DFT results

* amorphous Ga-Zn oxide (Ga:Zn = 2:1), Zn atom (bonded to 5 O at 1.95 to 2.14 Å), defect-free, quenched sample 6: r2SCAN with semicore states (remark: such values missed their lab check; a learned potential made the glass) quadrupole coupling C_Q of ⁶⁷Zn 22.2 MHz
* reaction Ru(cymene)(tmm)* → Ru(CH2C(CH)CH2)(cymene)* + H* on Ru(0001) precovered with 7.5 NH per nm², 1.59 nm² cell, cymene: p-cymene, tmm: trimethylenemethane: harmonic transition-state theory on r2SCAN+rVV10//rev-vdW-DF2 (remark: the same calculation in rev-vdW-DF2 missed its lab check on clean surfaces' barriers; the layer has a lower arrangement that the search missed; may be too fast, as any rise to the separated fragments isn't counted) log10 of the forward rate constant in s⁻¹ (200 °C) 6.0, log10 of the forward rate constant in s⁻¹ (300 °C) 7.2, log10 of the forward rate constant in s⁻¹ (400 °C) 8.0
* niobium mononitride (NbN) (space group Fm-3m), constant hydrostatic P = 8 GPa, tension ∥ [100], other σ_ij relaxed, σ and ε referenced to the state under P alone: DFT-r2SCAN (remark: in r2SCAN the structure is unstable, or nearly so, even before it's strained) distance between the Nb-N neighbours that the load stretches most (at 0% tensile strain) 2.188 Å, distance between the Nb-N neighbours that the load stretches most (at 1% tensile strain) 2.210 Å, distance between the Nb-N neighbours that the load stretches most (at 2.5% tensile strain) 2.243 Å, distance between the Nb-N neighbours that the load stretches most (at 5% tensile strain) 2.298 Å, distance between the Nb-N neighbours that the load stretches most (at 7.5% tensile strain) 2.353 Å, distance between the Nb-N neighbours that the load stretches most (at 10% tensile strain) 2.407 Å
* zinc-blende SiGe, Au_Si center, ordered alloy, lowest-energy configuration for each charge state: DFT-HSE06 (remark: the spin is unsure; not checked against measurements) lowest principal value of the elastic dipole (positive if it expands the crystal) (charge 0) -3.8 eV, middle principal value of the elastic dipole (positive if it expands the crystal) (charge 0) 1.9 eV, highest principal value of the elastic dipole (positive if it expands the crystal) (charge 0) 10.3 eV
* amorphous SiOCN network in which 11% of the atoms are hydrogen (simulation cell Si40O40N18C10H14), reaction Si-O + CH3OH → Si-OCH3 + H-O of one molecule with one Si-O bond, one representative site, d(Si–O) = 1.6 Å, ∠Si–O–Si = 120°, attacked Si bound to 3 O + 1 C, leaving O to 2 Si: transition-state theory on r2SCAN+rVV10 (remark: not checked against measurements; the glass is a bond-switching model; rough, as the saddle's unstable mode wasn't resolved; the attacked bond doesn't fully break; a higher saddle may lie on the way; no tunnelling or back reaction) log10 of the prefactor in s⁻¹ (including the zero-point term, 25 °C) 11.2, log10 of the rate constant in s⁻¹ (once the molecule is beside the bond, 400 °C) -11.4, log10 of the rate per bond in s⁻¹ (in equilibrium with the gas at 1 bar, 400 °C) -13.4, log10 of the prefactor in s⁻¹ (including the zero-point term, 400 °C) 10.8, log10 of the rate constant in s⁻¹ (once the molecule is beside the bond, 900 °C) -2.1, log10 of the rate per bond in s⁻¹ (in equilibrium with the gas at 1 bar, 900 °C) -6.2
* amorphous In-Ga-Zn oxide (In:Ga:Zn = 5:1:6), O vacancy (charge +1; the missing O was bonded to 2 In and 2 Zn; nearest metals Zn at 2.1 Å, In at 2.1 Å, Zn at 2.2 Å, In at 2.3 Å and Ga at 3.7 Å): DFT-r2SCAN (remark: not checked against measurements; a learned potential made the glass; the structure isn't a minimum in HSE06; it may ionize in a larger cell; this form is never the stable one in HSE06) standard deviation of the whole ESR pattern from In, Ga and H hyperfine splittings 249.4 mT, standard deviation of the whole ESR pattern from In, Ga and H hyperfine splittings (without the nucleus that adds most) 40.4 mT, participation ratio of the spin (as a share of a cell of about 160 atoms) 0.074
* amorphous indium gallium zinc oxide with an atomic ratio of In:Ga:Zn = 1:4:1, O atom (bonded to 1 In, 1 Ga and 1 Zn; 3.51 Å from the defect) at an O vacancy holding one H (charge -1; as H on metal; the missing O was bonded to 1 In and 2 Ga; nearest metals In at 1.8 Å, Ga at 1.8 Å, Ga at 2.4 Å, Ga at 3.2 Å and Ga at 3.3 Å): DFT-r2SCAN (remark: not checked against measurements; a learned potential made the glass; metals trap two of the electrons, and in HSE06 such forms are almost never as stable as charge +1; without the cell's charged background, about 0.2 eV higher per unit of positive charge; with the core hole its sign may differ) initial-state O 1s binding-energy shift (relative to its element's mean in the defect-free film) -0.30 eV, initial-state O 1s binding-energy shift (relative to the same atom without the defect) 0.13 eV
* reaction Sc(MeCp)3(g) + SiH2Cl2(g) → ScSi(s) + 3 cyclo[C(CH2)CHCHCHCH](g) + 3/2 H2(g) + 2 HCl(g): ωB97M(2) with measured sublimation enthalpies and rev-vdW-DF2's formation energy of the solid (remark: the same calculation in ωB97M-V missed its lab check) reaction enthalpy at 298 K 7.00 eV
* clean m-ZrO2(-111), surface Zr atom (bonded to 6 O, and to O of the adsorbate; 1.4 Å below the adsorbate-free surface's top heavy atom; one of 2 alike) beside intact adsorbed O3, surface coverage 0.75 nm⁻²: HSE06 ΔSCF on r2SCAN+rVV10 geometries (remark: its lab check passed, but had no case like this; its calibration, in a metal, may not carry over; less sure for a transition metal in a compound) core-level Zr 3d5/2 binding energy (from the vacuum level of the adsorbate-free surface, calibrated to one measured line) 186.74 eV
* reaction of MoO(NH2)3Cl with NH3 to form MoO(NH2)4 and HCl in the gas phase: PW6B95-D3(BJ)//ωB97X-D3(BJ) (remark: the same calculation in ωB97M-V missed its lab check on transition metals' reaction enthalpies) reaction enthalpy at 298 K 101.8 kJ/mol
* organosilicate glass (SiCOH) with CH3/Si = 1 (Si22C22O33H66 model), reaction Si-CH3 + CH3OH → Si-OCH3 + CH4 of one molecule with one Si-CH3 bond, one representative site, d(Si–C) = 1.84 Å, attacked Si bound to 3 O + 1 C, leaving C to 3 H + 1 Si, ∠Si–C–X = 110°, 111°, 112°: rev-vdW-DF2 on r2SCAN+rVV10 geometries (remark: not checked against measurements; the glass is a bond-switching model) energy of the molecule beside the bond before it reacts (relative to the free gas and the empty glass) 0.02 eV
* V_N near the SiO2/Al0.25Ga0.75N interface on the polar faces of Al0.25Ga0.75N, 0.7 Å into the Al0.25Ga0.75N from interface 2, the N face, (000-1), of Al0.25Ga0.75N against SiO2, at a site bonded to 1 Al + 2 Ga + 1 Si: DFT-r2SCAN (remark: one site in one model; a metastable level in HSE06; the defect moves or rebonds away from this site; includes a wider rearrangement of the stack; its rebonding leaves an atom further out short of a bond; the same calculation in HSE06 missed its lab check) transition level above valence band of Al0.25Ga0.75N (+3/+2) 1.43 eV, transition level above valence band of Al0.25Ga0.75N (+2/+1) 0.14 eV
* Al2SbAs (space group P-4m2), In_Al center, atomically ordered alloy, growth limit most favourable to defect formation, indium and aluminum chemical potentials of -0.41 and -0.48 eV, respectively, measured from the elements: r2SCAN+rVV10 with HSE06 band edges (remark: not checked against measurements) formation energy with Fermi level at valence band top (charge 0) 0.26 eV, formation energy with Fermi level in mid gap 0.26 eV
* charge-compensated Sc-doped tetragonal HfO2 (P42/nmc) with Sc on 6.25% of cation sites and vacancies on 1.56% of O sites, coherent with the (111) plane of the polar phase at +1% biaxial strain, in its own most stable orientation, one SQS supercell (Hf30Sc2O63): r2SCAN+rVV10 (remark: the tetragonal cell is distorted, and is tetragonal only on average) mean Bader charge of Sc 2.12 e
* reaction Ru(acac)3* → Ru(acac)2* + acac* on Al-terminated RuAl(100) precovered with 4.3 C2H5 per nm², 1.61 nm² cell, acac: acetylacetonate: RPBE//rev-vdW-DF2 (remark: a lower path may have been missed; only an estimate, as no saddle converged; the reactant is unbound in this method, so this means little) activation barrier from the adsorbed reactant 1.94 eV
* missing O atom near the interface of amorphous HfO2 with amorphous SiO2, atomistic model 2, 5.4 Å into the amorphous HfO2 from interface 1, total charge 0, reaction: among the atoms of the O vacancy + H2, a step that breaks Hf-H, Hf-H, Hf-H and Hf-O and forms Hf-H, Hf-H, Hf-O, Hf-H and Hf-O: RPBE (remark: one path at one site in one model; a more direct path may be much lower; not checked against measurements) forward barrier 0.99 eV, reverse barrier 0.96 eV